Calculated properties

rock-salt CsCl [Fm-3m], neutral H interstitial, 32-atom cell, Cs-rich by PBE+D3(BJ) (remark: doubtful: it includes the strain energy of another functional's geometry) → energy of formation 2.27 eV
Pd2Si [P31m], neutral Si vacancy (site 2 of 2), 27-atom cell, Si-rich by DFT (LDA) (remark: doubtful: it includes the strain energy of another functional's geometry) → energy of formation 3.26 eV